Computed values

Q: What does r2SCAN meta-GGA give for the amorphous Al0.5Ti0.5O1.5N0.17–GaN interface (remark: a learned potential made the glass)?
A: The volumetric mass density of the gate dielectric is 3.185 g/cm3 and the optical permittivity of the dielectric is 3.924.

Task: estimate the r2SCAN meta-GGA result for the amorphous Al0.5Dy0.5O1.09N0.27–4H-SiC interface (remark: a learned potential made the glass).
Answer: volumetric mass density of the gate dielectric 5.978 g/cm3 and optical permittivity of the dielectric 3.638

Task: estimate the r2SCAN meta-GGA result for amorphous P0.8Ta0.2O2.5 on GaN (remark: a learned potential made the glass).
Answer: volumetric mass density of the gate dielectric 2.806 g/cm3 and optical permittivity of the dielectric 2.227

Q: What does r2SCAN meta-GGA give for the amorphous Ta0.7Y0.3O2.2–Ge interface (remark: a learned potential made the glass; this method failed its lab check)?
A: The volumetric mass density of the gate dielectric is 6.645 g/cm3 and the optical permittivity of the dielectric is 3.810.

Task: estimate the r2SCAN meta-GGA result for the amorphous Ga0.9Ti0.1O1.13N0.28–Ge interface (remark: a learned potential made the glass; this method failed its lab check).
Answer: volumetric mass density of the gate dielectric 4.948 g/cm3 and optical permittivity of the dielectric 4.007

Task: estimate the r2SCAN meta-GGA result for the amorphous Zr0.9Ba0.1O1.9–4H-SiC interface (remark: a learned potential made the glass).
Answer: volumetric mass density of the gate dielectric 5.258 g/cm3 and optical permittivity of the dielectric 4.340

Q: What does r2SCAN meta-GGA give for the amorphous Ga2Ti2O7–1L-MoSe2 interface (remark: a learned potential made the glass; this method failed its lab check)?
A: The volumetric mass density of the gate dielectric is 3.992 g/cm3 and the optical permittivity of the dielectric is 3.950.

Q: What does r2SCAN meta-GGA give for amorphous Zr0.6Al0.4O1.8 on 4H-SiC (remark: a learned potential made the glass)?
A: The volumetric mass density of the gate dielectric is 4.509 g/cm3 and the optical permittivity of the dielectric is 3.832.

Q: What does r2SCAN meta-GGA give for the amorphous La0.9Si0.1O1.55–4H-SiC interface (remark: a learned potential made the glass)?
A: The volumetric mass density of the gate dielectric is 5.859 g/cm3 and the optical permittivity of the dielectric is 4.003.

Q: What does r2SCAN meta-GGA give for the amorphous La0.8Nb0.2O1.7–GaN interface (remark: a learned potential made the glass)?
A: The volumetric mass density of the gate dielectric is 5.652 g/cm3 and the optical permittivity of the dielectric is 4.124.

Q: What does r2SCAN meta-GGA give for the amorphous Hf0.8Mg0.2O1.8–4H-SiC interface (remark: a learned potential made the glass)?
A: The volumetric mass density of the gate dielectric is 8.253 g/cm3 and the optical permittivity of the dielectric is 3.931.

Q: What does r2SCAN meta-GGA give for the amorphous Si0.8B0.2O1.9–InGaAs2 interface (remark: a learned potential made the glass; this method failed its lab check)?
A: The volumetric mass density of the gate dielectric is 2.177 g/cm3 and the optical permittivity of the dielectric is 2.142.

Q: What does r2SCAN meta-GGA give for the amorphous Zn0.9Sc0.1O1.05–4H-SiC interface (remark: a learned potential made the glass)?
A: The volumetric mass density of the gate dielectric is 5.176 g/cm3 and the optical permittivity of the dielectric is 4.196.

Q: What does r2SCAN meta-GGA give for the amorphous Mg0.8Zn0.2O0.73N0.18–GaN interface (remark: a learned potential made the glass)?
A: The volumetric mass density of the gate dielectric is 3.312 g/cm3 and the optical permittivity of the dielectric is 3.636.

Q: What does r2SCAN meta-GGA give for amorphous Y0.9Al0.1O1.29N0.14 on 4H-SiC (remark: a learned potential made the glass)?
A: The volumetric mass density of the gate dielectric is 4.783 g/cm3 and the optical permittivity of the dielectric is 3.932.

Task: estimate the r2SCAN meta-GGA result for amorphous Sm0.7Ba0.3O1.35 on GaN (remark: a learned potential made the glass).
Answer: volumetric mass density of the gate dielectric 6.109 g/cm3 and optical permittivity of the dielectric 3.682